compound  space group  case  method  remark  result
CuAg3Ga2Al2Te8  C2, No. 5  -  r2SCAN  -  electron effective mass m* 0.09 mₑ
ordered Hf0.5Ti0.5SeTe  P-3m1, No. 164  neutral Te vacancy (V_Te), 54-atom cell  rVV10  -  electronic DOS in a window of about ±0.4 eV centered on the Fermi energy 0.581 states/eV per atom
IrGe4  P3_121, No. 152  -  LDA  -  electronic DOS in a window of about ±0.4 eV centered on the Fermi energy 0.240 states/eV per atom
K2Pd2CoS4  Fmmm, No. 69  (1 1 0) surface plane, 10.5 Å film  PBEsol  -  magnetization M 0.2 μB/atom
Hf6InN  R-3  (11-20) surface, 12.6 Å film  HSE06  doubtful: it includes the strain energy of another functional's geometry  specific surface energy 2.1 J/m2
CrB-type SrGe  Cmcm  (001) surface, 18.6 Å film  PBEsol  -  specific surface energy 0.6 J/m2
Fe6SiSn2  P-62m, No. 189  -  PET-OMat-S (machine-learned potential)  -  mean atomic volume 14 A^3/atom
Ni5Al  P-62m  -  EAM (force field)  -  mean atomic volume 11 A^3/atom
Ni2AgIn2  P3m1  (11-20) surface, 8.6 Å film  LDA  -  vacuum work function 4.6 eV
La3ZnIn2  P-3m1, No. 164  (10-10) surface plane, 4.7 Å film  HSE06  doubtful: it includes the strain energy of another functional's geometry  specific surface energy 0.9 J/m2
ZrNb5N6  R32  neutral Zr vacancy, 48-atom cell  r²SCAN+D3(BJ)-ATM+SOC  -  electronic DOS in a window of about ±0.4 eV centered on the Fermi energy 0.278 states/eV per atom
VMo3Ga2C2  P3m1, No. 156  neutral Ga-on-vanadium antisite (Ga_V), 32-atom cell, from the pure elements  PBEsol  -  E_form 2.7 eV
La2YScO6  P2_1/c, No. 14  -  MACE-MPA-0 (machine-learned potential)  -  highest Gamma-point phonon wavenumber of the calculated cell 598.6 cm^-1; ΔE_mix vs. Pnma LaScO3 and Pnma LaYO3 11.44 meV atom⁻¹
Cu6BiAsTe8  Amm2, No. 38  -  r2SCAN  -  formation energy per atom -0.1 eV atom⁻¹
Mn3CuAl4  P4/mmm, No. 123  -  r2SCAN  -  electronic DOS in a window of about ±0.4 eV centered on the Fermi energy 0.427 states/eV per atom; spin polarization near the Fermi level -22.32 %; maximum local spin moment 2.991 Bohr magnetons
SrMg2InGe  I4mm, No. 107  neutral Mg-on-In antisite (Mg_In), 25-atom cell  PBEsol  -  electronic DOS in a window of about ±0.4 eV centered on the Fermi energy 0.284 states/eV per atom
tetragonal Ba2CaReO6  -  Ta atom occupying a Re lattice site (Ta_Re), 1 in 4  HSE06  doubtful: it includes the strain energy of another functional's geometry  substitution energy -6.0 eV
La5Ru2Au  Fmmm, No. 69  neutral Au-on-Ru antisite (Au_Ru), 32-atom cell, from the pure elements  r2SCAN  -  E_form -0.8 eV
RbNaTlBi  R3m, No. 160  (11-20) surface plane, 7.9 Å film  HSE06  -  electron affinity 2.5 eV
Co3PtNi3  P63/m  (0001) surface, 10.2 Å film  r2SCAN  -  vacuum work function 5.0 eV
NaCoNi2O6  C2/m  (010) surface, 12.5 Å film  r2SCAN  -  specific surface energy 1.6 J/m2
CoPt2Ni  R-3m, No. 166  (11-20) surface plane, 4.0 Å film  HISS  doubtful: it includes the strain energy of another functional's geometry  specific surface energy 2.1 J/m2
ordered In0.8Ga0.2P0.2Sb0.8  Cm, No. 8  -  r²SCAN+D3(BJ)  -  calculated Eg 0.1 eV
CoCuAl2  Fm-3m, No. 225  Ni atom occupying a Cu lattice site (Ni_Cu), 1 in 8  BEEF-vdW  -  electronic DOS in a window of about ±0.4 eV centered on the Fermi energy 0.544 states/eV per atom